C (carbon) (Fd-3m), substitutional germanium dopant next to a carbon self-interstitial, lowest-energy structure taken separately for each charge by DD-r²SCAN (remark: the spin is unsure) -> acceptor ionization energy (0/-1) 3.26 eV, pressure coefficient of ε(0/-1) − E_V 0 meV/GPa, pressure coefficient of the (0/-1) transition level relative to the conduction band, as depth below the CBM 6 meV/GPa
amorphous indium-zinc oxide (2:1 In:Zn), In atom (bonded to 6 O at 2.06 to 2.53 Å), undefected host, quenched structure no. 7 by LAK on r²SCAN geometries (remark: such values missed their lab check, which had only other elements; a learned potential made the glass) -> ¹¹⁵In NMR quadrupolar coupling parameter C_Q -267 MHz
O dangling bond (backed by one Si) near the interface of SiO2 on Si0.5Ge0.5(001) strained to Si, 5.3 Å into the amorphous SiO2 from interface 1, total charge 0, reaction: O-H + H′2 → O-H′ + HH′ by RPBE (remark: one path at one site in one model; the reactants have a lower arrangement; the same calculation in HSE06 missed its lab check) -> forward reaction barrier 2.61 eV
perovskite BaTiO3 with 2 Y for Ba and 2 Al for Ti in 8 formula units, one quasi-random cell, stress-free, space group Cm, pseudocubic axes a ≤ b ≤ c, single domain at 0 K and fixed strain by r²SCAN+rVV10 with PBEsol's Born charges and ε∞ (remark: this method missed its lab check; the cell is polar, so this may be a frozen ferroelectric's response) -> smallest eigenvalue of the static dielectric tensor 33.5, intermediate principal value of the static permittivity tensor 95.4, max. principal static k-value 101